We ran LAK on r²SCAN geometries on an O atom (neighbours Zn at 2.11 Å (which has 4 O), In at 2.17 Å (4 O), In at 2.31 Å (6 O), In at 2.35 Å (6 O), In at 2.54 Å (4 O); 2.87 Å from the defect) at an O vacancy (charge +1; the missing O was bonded to 4 In; nearest metals In at 1.9 Å, In at 2.0 Å, In at 2.5 Å, Zn at 2.9 Å and In at 3.0 Å) in amorphous In-Zn oxide (In:Zn = 1:2) (remark: not checked against measurements; a learned potential made the glass; it may ionize in a larger cell; this form is never the stable one in HSE06) and found that its isotropic ¹⁷O hyperfine coupling is -92.0 MHz, its principal ¹⁷O hyperfine value (smallest in size) is -75.0 MHz, its principal ¹⁷O hyperfine value (middle in size) is -75.0 MHz and its principal ¹⁷O hyperfine value (largest in size) is -128 MHz.

When an O atom (neighbours Zn at 2.03 Å (which has 4 O), In at 2.14 Å (5 O), In at 2.15 Å (6 O), In at 2.26 Å (4 O); 3.28 Å from the defect) at an O vacancy holding one H (charge 0; as H on metal; the missing O was bonded to 2 In, 1 Ga and 1 Zn; nearest metals In at 1.7 Å, Zn at 1.9 Å, Ga at 2.5 Å, In at 2.7 Å and Zn at 3.9 Å) in amorphous In-Ga-Zn oxide (In:Ga:Zn = 1:2:1) is calculated with r2SCAN meta-GGA (remark: not checked against measurements; a learned potential made the glass; this form is never the stable one in HSE06), the isotropic ¹⁷O hyperfine coupling is -55.9 MHz, the principal ¹⁷O hyperfine value (smallest in size) is -45.8 MHz, the principal ¹⁷O hyperfine value (middle in size) is -46.0 MHz and the principal ¹⁷O hyperfine value (largest in size) is -76.0 MHz.

We ran r2SCAN meta-GGA on an O atom (neighbours Ga at 1.86 Å (which has 4 O), Ga at 1.87 Å (3 O), Ga at 1.94 Å (4 O); 3.0 Å from the defect) at an O vacancy (charge +1; the missing O was bonded to 1 Ga and 2 Zn; nearest metals Ga at 1.8 Å, Zn at 2.6 Å, Zn at 2.8 Å, In at 3.0 Å and Ga at 3.7 Å) in amorphous InGaZnO4 of low density (4.75 g/cm³) (remark: not checked against measurements; a learned potential made the glass; this form is never the stable one in HSE06) and found that its isotropic ¹⁷O hyperfine coupling is -45.5 MHz, its principal ¹⁷O hyperfine value (smallest in size) is -33.7 MHz, its principal ¹⁷O hyperfine value (middle in size) is -33.9 MHz and its principal ¹⁷O hyperfine value (largest in size) is -68.7 MHz.

We ran HSE06 on r²SCAN geometries on an O atom (neighbours Ga at 1.85 Å (which has 4 O), Zn at 2.02 Å (4 O), Zn at 2.05 Å (4 O), Zn at 2.15 Å (5 O); 2.3 Å from the defect) at interstitial H (charge 0; as H on metal; nearest metals Zn at 1.8 Å, Zn at 1.9 Å, Ga at 2.5 Å, Ga at 3.2 Å and Zn at 3.5 Å) in amorphous Ga-Zn oxide (Ga:Zn = 1:1) (remark: a learned potential made the glass; the structure isn't a minimum in HSE06; this form is never the stable one in HSE06) and found that its isotropic ¹⁷O hyperfine coupling is -50.0 MHz, its principal ¹⁷O hyperfine value (smallest in size) is -18.0 MHz, its principal ¹⁷O hyperfine value (middle in size) is -18.0 MHz and its principal ¹⁷O hyperfine value (largest in size) is -115 MHz.

We ran HSE06 on r²SCAN geometries on an O atom (neighbours Ga at 1.83 Å (which has 5 O), Ga at 1.83 Å (3 O), Zn at 1.97 Å (3 O); 2.46 Å from the defect) at an O vacancy holding two H (charge +1; as two H on metals; the missing O was bonded to 2 Ga and 1 Zn; nearest metals Zn at 1.8 Å, Ga at 1.9 Å, Ga at 2.2 Å, Ga at 3.0 Å and Ga at 3.3 Å) in non-crystalline Ga-Zn oxide of metal composition Ga:Zn = 2:1 (remark: a learned potential made the glass; the structure isn't a minimum in HSE06; this form is never the stable one in HSE06) and found that its isotropic ¹⁷O hyperfine coupling is -28.8 MHz, its principal ¹⁷O hyperfine value (smallest in size) is -19.7 MHz, its principal ¹⁷O hyperfine value (middle in size) is -20.2 MHz and its principal ¹⁷O hyperfine value (largest in size) is -46.4 MHz.

We ran r2SCAN meta-GGA on an O atom (neighbours In at 2.12 Å (which has 5 O), In at 2.16 Å (5 O), In at 2.20 Å (4 O), In at 2.30 Å (6 O); 2.41 Å from the defect) at an O vacancy (charge +1; the missing O was bonded to 3 In and 1 Zn; nearest metals In at 1.8 Å, In at 2.2 Å, Zn at 2.2 Å, In at 2.8 Å and In at 3.6 Å) in non-crystalline In-Zn oxide of metal composition In:Zn = 2:1 (remark: not checked against measurements; a learned potential made the glass; it may ionize in a larger cell; this form is never the stable one in HSE06) and found that its isotropic ¹⁷O hyperfine coupling is -65.3 MHz, its principal ¹⁷O hyperfine value (smallest in size) is -57.0 MHz, its principal ¹⁷O hyperfine value (middle in size) is -57.1 MHz and its principal ¹⁷O hyperfine value (largest in size) is -81.7 MHz.

When an O atom (neighbours Zn at 1.89 Å (which has 4 O), Zn at 2.03 Å (4 O), Zn at 2.10 Å (5 O), Zn at 2.10 Å (4 O); 2.77 Å from the defect) at interstitial H (charge 0; as H on metal; nearest metals Zn at 1.7 Å, Zn at 1.7 Å, Zn at 2.5 Å, Zn at 2.9 Å and Zn at 3.0 Å) in non-crystalline In-Zn oxide of metal composition In:Zn = 1:5 is calculated with LAK on r²SCAN geometries (remark: a learned potential made the glass; the structure isn't a minimum in HSE06; this form is never the stable one in HSE06), the isotropic ¹⁷O hyperfine coupling is -33.0 MHz, the principal ¹⁷O hyperfine value (smallest in size) is -7.6 MHz, the principal ¹⁷O hyperfine value (middle in size) is -8.2 MHz and the principal ¹⁷O hyperfine value (largest in size) is -83.1 MHz.

When an O atom (neighbours Zn at 2.06 Å (which has 5 O), In at 2.12 Å (4 O), In at 2.19 Å (5 O), In at 2.26 Å (6 O); 2.67 Å from the defect) at an O vacancy (charge +1; the missing O was bonded to 3 In; nearest metals In at 2.1 Å, In at 2.2 Å, In at 2.3 Å, Ga at 3.0 Å and Ga at 3.4 Å) in amorphous indium gallium zinc oxide with an atomic ratio of In:Ga:Zn = 3:2:1 is calculated with LAK on r²SCAN geometries (remark: not checked against measurements; a learned potential made the glass; it may ionize in a larger cell; this form is never the stable one in HSE06), the isotropic ¹⁷O hyperfine coupling is -52.7 MHz, the principal ¹⁷O hyperfine value (smallest in size) is -41.2 MHz, the principal ¹⁷O hyperfine value (middle in size) is -41.7 MHz and the principal ¹⁷O hyperfine value (largest in size) is -75.2 MHz.

We ran r2SCAN meta-GGA on an O atom (neighbours Ga at 1.79 Å (which has 3 O), In at 2.08 Å (6 O), In at 2.15 Å (5 O); 2.95 Å from the defect) at an O vacancy (charge +1; the missing O was bonded to 1 In and 2 Ga; nearest metals In at 1.5 Å, Ga at 1.8 Å, Ga at 3.5 Å, Ga at 3.5 Å and In at 3.5 Å) in amorphous In-Ga oxide (In:Ga = 1:1) (remark: not checked against measurements; a learned potential made the glass; this form is never the stable one in HSE06) and found that its isotropic ¹⁷O hyperfine coupling is -20.6 MHz, its principal ¹⁷O hyperfine value (smallest in size) is -8.7 MHz, its principal ¹⁷O hyperfine value (middle in size) is -9.1 MHz and its principal ¹⁷O hyperfine value (largest in size) is -44.1 MHz.

When an O atom (neighbours Zn at 1.99 Å (which has 4 O), In at 2.09 Å (4 O), In at 2.19 Å (5 O), Zn at 2.24 Å (5 O); 2.83 Å from the defect) at an O vacancy (charge +1; the missing O was bonded to 2 In, 1 Ga and 1 Zn; nearest metals Ga at 1.8 Å, In at 2.0 Å, Zn at 2.4 Å, In at 2.7 Å and In at 3.6 Å) in amorphous In-Ga-Zn oxide (In:Ga:Zn = 5:1:6) is calculated with LAK on r²SCAN geometries (remark: not checked against measurements; a learned potential made the glass; this form is never the stable one in HSE06), the isotropic ¹⁷O hyperfine coupling is -28.4 MHz, the principal ¹⁷O hyperfine value (smallest in size) is -18.4 MHz, the principal ¹⁷O hyperfine value (middle in size) is -18.5 MHz and the principal ¹⁷O hyperfine value (largest in size) is -48.4 MHz.

When an O atom (neighbours Ga at 1.93 Å (which has 4 O), In at 2.07 Å (4 O), In at 2.27 Å (6 O), In at 2.51 Å (6 O); 3.47 Å from the defect) at an O vacancy (charge +1; the missing O was bonded to 3 In and 2 Zn; nearest metals In at 2.4 Å, Zn at 2.4 Å, In at 2.5 Å, Zn at 2.5 Å and In at 2.6 Å) in amorphous indium gallium zinc oxide with an atomic ratio of In:Ga:Zn = 4:1:1 is calculated with LAK on r²SCAN geometries (remark: not checked against measurements; a learned potential made the glass; it may ionize in a larger cell; this form is never the stable one in HSE06), the isotropic ¹⁷O hyperfine coupling is -42.1 MHz, the principal ¹⁷O hyperfine value (smallest in size) is -32.0 MHz, the principal ¹⁷O hyperfine value (middle in size) is -32.6 MHz and the principal ¹⁷O hyperfine value (largest in size) is -61.5 MHz.

We ran r2SCAN meta-GGA on an O atom (neighbours Ga at 1.85 Å (which has 4 O), Zn at 1.93 Å (4 O), Zn at 1.95 Å (3 O); 3.22 Å from the defect) at an O vacancy (charge +1; the missing O was bonded to 4 Zn; nearest metals Zn at 1.8 Å, Zn at 1.9 Å, Zn at 2.0 Å, Zn at 2.3 Å and Ga at 3.5 Å) in amorphous indium gallium zinc oxide with an atomic ratio of In:Ga:Zn = 1:1:4 (remark: not checked against measurements; a learned potential made the glass; this form is never the stable one in HSE06) and found that its isotropic ¹⁷O hyperfine coupling is -15.2 MHz, its principal ¹⁷O hyperfine value (smallest in size) is -5.5 MHz, its principal ¹⁷O hyperfine value (middle in size) is -5.7 MHz and its principal ¹⁷O hyperfine value (largest in size) is -34.5 MHz.